Simulation summary

[DFT-HSE06] Be2Zn3CdSe2Te4 (space group C2, no. 5), -2% uniaxial strain along [100] (remark: without LO-TO splitting): top optical phonon = 471 cm⁻¹